Crystal; Symmetry; Theory; Result
NaFeS₂ (sodium iron sulfide); C2/m; r2SCAN+rVV10; computed direct band gap 1.46 eV
NaNpO₄ (sodium neptunium oxide); Cmmm; r²SCAN; electron effective mass 7.40 m₀
Rb2ZnPt2O6; C2/m; r²SCAN; formation energy from the elements -1.19 eV/atom
Ga₅I₄Br; I4; r2SCAN+SOC; "spin splitting of the valence band 0.00 meV; valence-band linear Rashba/Dresselhaus spin-splitting coefficient 0.05 eV Å; energy separation of the spin-split conduction bands 0.00 meV"
CoCmO3; R-3c; r2SCAN+U; "average Bader charge of Co 1.55 e; Bader partial charge averaged over Cm sites 2.13 e; average Bader charge of O -1.23 e"
Y₈P₄S₃; C2/m; r²SCAN; "nearest-neighbour bond length d(Y–P) 2.74 Å; nearest-neighbour bond length d(Y–S) 2.79 Å"
Li₂CrTi₂S₆ (lithium chromium titanium sulfide); C2/m; r²SCAN; atomic volume 17.4 A^3/atom
calcium chloride (CaCl₂); Pbcn; r2SCAN+rVV10; "n(Cl 3p) per atom summed over filled states 5.8; barycentre of the filled part of the Cl 3p band referenced to the valence band edge Ev -1.11 eV"
MgAlH5; C2221; r²SCAN; "Al quadrupolar coupling magnitude 8.92 MHz; highest Al NQR frequency 2.67 MHz"
CeMgInBr₆ (cerium magnesium indium bromide); P3̄1c; r2SCAN+U; computed energy gap 2.11 eV
Sr₅Au₄Sn intermetallic; P4/mmm; r²SCAN; "plasma frequency 4.60 eV; root-mean-square Fermi velocity 6.26 ×10⁵ m/s; bulk resistivity × electron mean free path 16.0 ×10⁻¹⁶ Ω m²; smallest intraband plasma frequency 3.20 eV; highest plasma frequency ωp in any direction 5.16 eV; best-axis ρλ 12.6 ×10⁻¹⁶ Ω m²"
AuOF; R3̄; r²SCAN; "density-of-states mass of conduction electrons 3.1 m₀; effective conduction band density of states (300 K) 1.4e+20 cm^-3; energy separation between the two lowest conduction bands 0.40 eV; effective mass of holes 7.6 m₀; hole density-of-states effective mass 8.9 m₀; VB effective density of states at 300 K 6.7e+20 cm^-3"
YMgSb (yttrium magnesium antimonide); I4/mmm; r2SCAN+rVV10; "real part of the relative permittivity at 633 nm 4.8; dielectric loss factor ε″ at 633 nm wavelength 11"
Na₂YNpO₆ (sodium yttrium neptunium oxide); P2₁/c; r2SCAN shifted to the HSE06 gap; "n∞ 2.03; electronic dielectric constant 4.13; index of refraction at 589 nm 2.11; birefringence Δn at long wavelengths 0.005; 589 nm birefringence 0.005; constringence 18"
SnTeSe₄; P2/m; r2SCAN+rVV10; "plasma frequency 0.44 eV; root-mean-square Fermi velocity 2.27 ×10⁵ m/s; bulk resistivity × electron mean free path 632 ×10⁻¹⁶ Ω m²; smallest intraband plasma frequency 0.37 eV; highest plasma frequency ωp in any direction 0.52 eV; best-axis ρλ 469 ×10⁻¹⁶ Ω m²"
NiSc₇Cl₁₂ (nickel scandium chloride); R3̄; r²SCAN; "opposite-spin valence band edge below the VBM 0.44 eV; E_CBM(opposite spin) − E_CBM 0.02 eV"
YMg₂CBi; P4/mmm; r²SCAN; "C11 147 GPa; C12 55.9 GPa; C13 35.0 GPa; C33 157 GPa; C44 62.8 GPa; C66 85.1 GPa"
NiCo₂MnTe₆ (nickel cobalt manganese telluride); R3; r²SCAN; computed energy gap 0.00 eV
silver zinc pyrophosphate (Ag₂ZnP₂O₇); P4₂/mnm; r²SCAN; "effective mass of electrons in the (001) plane 0.47 m₀; me* along c 0.44 m₀"
Ba₄GeBi; C2/c; r²SCAN; "spontaneous magnetization 0.038 T; electron spin polarisation at εF -34 %"
MgFe₂ intermetallic; P6₃/mmc; r²SCAN; "spontaneous magnetization 1.33 T; electron spin polarisation at εF -21 %"
Co6GaB2; Immm; r²SCAN; net spin moment 0.82 μB/atom
hexagonal thulium manganite; P6₃cm; r2SCAN+U; "opposite-spin valence band edge below the VBM 0.49 eV; E_CBM(opposite spin) − E_CBM 0.61 eV"
SmAg₂Ge₂ (samarium silver germanide); I4/mmm; r²SCAN; "energy width ΔE of the hyperbolic window 0.00 eV; average interband contribution to Im(ε) in the 800–2500 nm range 32"
RbGd(SO₄)₂; P2/c; HSE06; computed direct band gap 7.56 eV
ScCoBN; P4/nmm; r²SCAN; "ρλ figure of merit along the worst transport axis 28.2 ×10⁻¹⁶ Ω m²; degree of spin polarization of the current -2 %"
Y₂Rh₃IrSi₄ (yttrium rhodium iridium silicide); P4̄m2; r²SCAN; "imaginary part of the interband dielectric function at 3 eV 10; imaginary part of the interband dielectric function at 5 eV 7.6"
CaAgScTe₃ (calcium silver scandium telluride); C2/m; r2SCAN+rVV10; "nearest-neighbour bond length d(Ag–Te) 2.77 Å; nearest-neighbour bond length d(Sc–Te) 2.93 Å; nearest-neighbour bond length d(Ca–Te) 3.17 Å"
Hf2Cu2Zn15; R-3m; r²SCAN; "electric field gradient (EFG) Vzz at copper nuclei -2.24 ×10²¹ V/m²; η of the EFG at Cu 0.00; Cu quadrupolar coupling magnitude 11.9 MHz; highest Cu NQR frequency 5.95 MHz"
BaLaMg₁₇ intermetallic; R3m; r²SCAN; "electric field gradient (EFG) Vzz at barium nuclei -1.28 ×10²¹ V/m²; η of the EFG at Ba 0.00; Ba quadrupolar coupling magnitude 7.31 MHz; highest Ba NQR frequency 3.65 MHz; electric field gradient (EFG) Vzz at lanthanum nuclei -0.58 ×10²¹ V/m²; η of the EFG at La 0.00"
Ba₆W₂ON₆; R3̄; HSE06; "computed direct band gap 1.78 eV; computed band gap including spin-orbit coupling 1.56 eV; computed lowest direct bandgap including spin-orbit interaction 1.78 eV"
CaPd3; I4/mmm; r²SCAN; "absorption cross section per particle volume (C_abs/V) for a small sphere immersed in water, 400 to 700 nm 17 μm²/μm³; absorption cross section per particle volume (C_abs/V) for a small sphere immersed in water, 700 to 1350 nm 5.9 μm²/μm³"